{"formula": "In", "sg": "I4/mmm, #139", "xc": "LDA", "DOS within ~0.4 eV of E_F [states/eV per atom]": 0.462}
{"formula": "B2 RuAl", "sg": "Pm-3m", "case": "Be substituting for Al, 12.5% Be", "xc": "LDA (VWN)", "remark": "doubtful", "DOS within ~0.4 eV of E_F [states/eV per atom]": 0.822}
{"formula": "BaPdGaGe2", "sg": "Fmm2", "xc": "BEEF-vdW", "DOS within ~0.4 eV of E_F [states/eV per atom]": 0.392}
{"formula": "Au5Sn", "sg": "R32", "xc": "rev-vdW-DF2", "DOS within ~0.4 eV of E_F [states/eV per atom]": 0.279}
{"formula": "La2AgAu3Sn4", "sg": "P-4m2", "case": "neutral Au vacancy (5-fold site), 30-atom cell", "xc": "optPBE-vdW", "DOS within ~0.4 eV of E_F [states/eV per atom]": 0.443}
{"formula": "Al1 Fe1", "sg": "Pm-3m, #221", "case": "Pt_{Al}, 1 in 16", "xc": "r2SCAN", "DOS within ~0.4 eV of E_F [states/eV per atom]": 1.134, "spin polarization near the Fermi level [%]": -59.96, "largest on-site spin moment [Bohr magnetons]": 2.057}
{"formula": "Cu7 In1", "sg": "Fm-3m, #225", "case": "neutral Va_{In}, 32-atom cell", "xc": "r2SCAN+D3(BJ)-ATM", "DOS within ~0.4 eV of E_F [states/eV per atom]": 0.283}
{"formula": "Ni1 Sb4 Sn1 Ti10", "sg": "C2, #5", "case": "neutral Ti_{Sb}, 32-atom cell", "xc": "r2SCAN", "DOS within ~0.4 eV of E_F [states/eV per atom]": 0.983}
{"formula": "Ga1 Sc4 Se1 Te2", "sg": "P2/m, #10", "case": "neutral Te_{i}, 32-atom cell", "xc": "PBEsol", "remark": "doubtful: a label or description may not fit the structure that was computed", "DOS within ~0.4 eV of E_F [states/eV per atom]": 0.476}
{"formula": "Cd1 Ir15 V16", "sg": "I4/mmm, #139", "xc": "PBEsol", "DOS within ~0.4 eV of E_F [states/eV per atom]": 0.960}
{"formula": "Sc1 Zn5 Zr4", "sg": "P4/mmm, #123", "xc": "r2SCAN", "DOS within ~0.4 eV of E_F [states/eV per atom]": 0.595}
{"formula": "VMo2TaS8", "sg": "P3m1", "case": "neutral S vacancy (site 6 of 8), 36-atom cell", "xc": "HSE06+D3(BJ)", "DOS within ~0.4 eV of E_F [states/eV per atom]": 0.126, "largest on-site spin moment [Bohr magnetons]": 1.112}
{"formula": "Ge3 Rh1 Sr1", "sg": "I4mm, #107", "case": "neutral Va_{Sr}, 25-atom cell", "xc": "HSE06", "DOS within ~0.4 eV of E_F [states/eV per atom]": 0.398}
{"formula": "Ti", "sg": "C2/m, #12", "case": "Hf_{Ti} (site 1 of 2), 1 in 36", "xc": "r2SCAN+SOC", "DOS within ~0.4 eV of E_F [states/eV per atom]": 1.265}
{"formula": "Al1 Ir4 La2 Sn3", "sg": "P-4m2, #115", "case": "neutral H_{i}, 30-atom cell", "xc": "HSE12", "DOS within ~0.4 eV of E_F [states/eV per atom]": 0.425}
{"formula": "Ce1 S8 Sn3", "sg": "Pm-3m, #221", "xc": "r2SCAN", "DOS within ~0.4 eV of E_F [states/eV per atom]": 0.784}